Computed values

DFT (PBEsol) run on Li₂HgSiSe₃Te (P1), 50% unlike-species pairs, P1 ordering finished: formation energy per atom = -0.62 eV atom⁻¹